Computed values

r2SCAN run on forsterite (dimagnesium silicate) finished: electron effective mass along b = 0.42 m_e, electron mass parallel to the c-axis = 0.43 m_e, effective mass of electrons along the crystallographic a axis = 0.45 m_e
r²SCAN+rVV10 run on Au₂ZrTe₃ (#12) finished: electron effective mass along b = 0.32 m_e, m_e* (18° from [101]) = 1.1 m_e, electron m* at 32° relative to the c axis = 4.3 m_e
r²SCAN+rVV10 run on Sr₃As₂O (#55) finished: electron effective mass along b = 0.30 m_e, electron mass parallel to the c-axis = 1.2 m_e, effective mass of electrons along the crystallographic a axis = 2.4 m_e
r²SCAN+rVV10 run on InCl4 (C2/m) finished: effective mass m_n* for electrons 7° away from the a axis = 0.84 m_e, electron effective mass at 7° from the normal to the ab plane = 5.5 m_e
r2SCAN run on Li₃Ra₂TaN₄ (#15) finished: m_e* (9° from [101̄]) = 0.36 m_e, m_e* (10° from [101]) = 0.62 m_e, electron effective mass along b = 1.2 m_e
r2SCAN run on CsNbO(P₂O₇) (#14) finished: effective mass of electrons along the crystallographic a axis = 2.4 m_e
r2SCAN run on Na₂Ga₂GeS₆ (#43) finished: electron mass parallel to the c-axis = 0.92 m_e, electron effective mass along b = 1.2 m_e, effective mass of electrons along the crystallographic a axis = 1.3 m_e
r2SCAN run on Rb₂Pt₃US₆ (#69) finished: effective mass of electrons along the crystallographic a axis = 1.2 m_e, electron mass parallel to the c-axis = 1.5 m_e